Calculated properties

| Formula | Case | Functional | Remark | Result |
|---|---|---|---|---|
| Si2H6(ads) → SiH3SiH2(ads) + H(ads) on acetylacetonate-covered Ru(0001) (1.9 ligands/nm²) | 1.59 nm² cell, acac: acetylacetonate | optB88-vdW//rev-vdW-DF2 | not checked against measurements; an adsorbate has partly split; it may split as it lands; an adsorbed state may be short-lived | ΔE of reaction with adsorbates at infinite separation -0.11 eV |
| the reaction CCCC* → CCC* + C* on Mo(321) | - | RPBE//rev-vdW-DF2 | not checked against measurements | ΔE of reaction with adsorbates at infinite separation -0.26 eV |
| model SiOCH: methylated a-SiO2, 2.8 Si-CH3 nm⁻², 1.4 OH nm⁻² | reaction O-H* + TaCl5 → O-TaCl4* + HCl, surface cell area 1.45 nm² | optB88-vdW//r²SCAN+rVV10 | not checked against measurements; one patch of a glass that a learned potential made; the slab may have a lower form | ΔEr for forming the adsorbed products from the non-interacting reactants -0.71 eV; reaction energy from the separated reactants to the separated products -0.47 eV; desorption energy of the gaseous by-product 0.23 eV |